Simulation summary

Calculations on Lu2PtN2 (I4/mmm) with DFT (r2SCAN) yield a heat of formation of -1.65 eV/atom.
Calculations on RbOCN (Pnma, #62) with DFT (r2SCAN) yield a heat of formation of -1.06 eV/atom.
With r²SCAN+D4, we obtain for AuOBr (C2/c, #15) a heat of formation of -0.12 eV/atom.
Calculations on Ti5Tc2C4 (I4/mmm, #139) with DFT (r2SCAN) yield a heat of formation of -0.74 eV/atom.
With DFT (r2SCAN), we obtain for Li2In5 (P4/mmm) a heat of formation of -0.19 eV/atom.
With DFT (PBEsol), we obtain for Li5Au8Sn3 (Pm-3m, #221) a heat of formation of -0.43 eV/atom.
Calculations on K2TlTe6 (I4/mmm, #139) with r²SCAN+rVV10 yield a heat of formation of -0.49 eV/atom.
Calculations on Ba2NiRhBr (P-6m2) with r²SCAN+rVV10 yield a heat of formation of -0.91 eV/atom.